NaLiTiMoO6 (space group R3) by rSCAN (remark: doubtful: it includes the strain energy of another functional's geometry) -> energy of mixing from Li2TiMoO6 and Na2TiMoO6 in the R3 structure 18.63 meV/atom